{"formula": "tetragonal Co4Cu3", "sg": "I4/mmm, No. 139", "xc": "LDA (VWN)", "net magnetic moment [μB/atom]": 0.85}
{"formula": "BaCo2F6", "sg": "P-31m", "xc": "PBEsol+SOC", "net magnetic moment [μB/atom]": 0.67}
{"formula": "rhombohedral MnCo4Te6", "sg": "R-3, No. 148", "xc": "GAM", "remark": "not the ground state", "net magnetic moment [μB/atom]": 0.38}
{"formula": "NiPtAuZn", "sg": "P4/mmm", "case": "spins ferromagnetic", "xc": "PBEsol+SOC", "net magnetic moment [μB/atom]": 0.05}
{"formula": "tetragonal PuNTe", "sg": "P4/nmm, No. 129", "case": "+2% biaxial strain in the (001) plane", "xc": "r²SCAN", "net magnetic moment [μB/atom]": 1.14}
{"formula": "tetragonal Hf3VCo4", "sg": "P4/mmm, No. 123", "case": "+2% biaxial strain in the (001) plane", "xc": "PBEsol", "net magnetic moment [μB/atom]": 0.50}
{"formula": "monoclinic BaLaFeSbO6", "sg": "Cm, No. 8", "xc": "PBEsol", "net magnetic moment [μB/atom]": 0.40}
{"formula": "tetragonal Fe5GaAl2", "sg": "I4/mmm, No. 139", "xc": "r²SCAN", "remark": "doubtful: it relaxed to a cell whose proportions differ from the given one's by over 8%", "net magnetic moment [μB/atom]": 1.49}
{"formula": "NbCo4Ti5", "sg": "P4/mmm", "case": "at 9 GPa", "xc": "PBEsol+SOC", "net magnetic moment [μB/atom]": 0.00}
{"formula": "triclinic Hf4NbVSe6Te6", "sg": "P1, No. 1", "xc": "r2SCAN+rVV10", "net magnetic moment [μB/atom]": 0.12}
{"formula": "monoclinic MgCu2ZnO4", "sg": "C2, No. 5", "xc": "PBEsol", "remark": "doubtful", "net magnetic moment [μB/atom]": 0.12}
{"formula": "tetragonal Rh5Fe", "sg": "P4/mmm, No. 123", "case": "at 5 GPa", "xc": "rMS-RPBEl", "remark": "not the ground state", "net magnetic moment [μB/atom]": 0.45}